DFT results

Ti3CN2 (P-3m1), (10-10) surface, 10.5 Å film by DFT (PBE) => WF 3.85 eV